Q: What does r²SCAN+U give for Cs₂LaNp₃O₁₂ in C2/m?
A: The ΔHf is -2.9 eV per atom.

Task: estimate the DFT (r2SCAN) result for Pt2AgZn2 in P4/mbm.
Answer: ΔHf -0.4 eV per atom

Q: What does r²SCAN+rVV10 give for AlNb₄Te₄ in Pbam?
A: The ΔHf is -0.5 eV per atom.

Q: What does DFT (r2SCAN) give for Ca2Ir2InGa3 in Cm?
A: The ΔHf is -0.6 eV per atom.

Task: estimate the r²SCAN+rVV10 result for Ba4AsS2 in Cmcm.
Answer: ΔHf -1.8 eV per atom

Q: What does DFT (r2SCAN) give for Sr₃Cu₄Ga₄ in I-43m?
A: The ΔHf is -0.3 eV per atom.

Q: What does r²SCAN+rVV10 give for GaPoBr in Pnnm?
A: The ΔHf is -0.6 eV per atom.

Task: estimate the r²SCAN+rVV10 result for FrYbI₃ in Cmcm.
Answer: ΔHf -1.8 eV per atom

Task: estimate the DFT (r2SCAN) result for Ti6ZnSn in Pm-3.
Answer: ΔHf -0.2 eV per atom

Q: What does DFT (r2SCAN) give for MnNi₄Zn₃ in R-3m?
A: The ΔHf is -0.3 eV per atom.

Task: estimate the DFT (r2SCAN) result for Y₃ScAs₄ in P2/c.
Answer: ΔHf -1.7 eV per atom

Task: estimate the DFT (r2SCAN) result for MgTiZn6 in P4/mmm.
Answer: ΔHf -0.1 eV per atom

Task: estimate the DFT (r2SCAN) result for Ba2CaAg6 in P6/mmm.
Answer: ΔHf -0.2 eV per atom

Q: What does r²SCAN+rVV10 give for β-titanium hydrogen phosphate?
A: The ΔHf is -2.3 eV per atom.

Task: estimate the DFT (r2SCAN) result for Cr₂FeGeN in Pmm2.
Answer: ΔHf -0.2 eV per atom

Q: What does DFT (r2SCAN) give for Hf₆Co₅Cu in Immm?
A: The ΔHf is -0.4 eV per atom.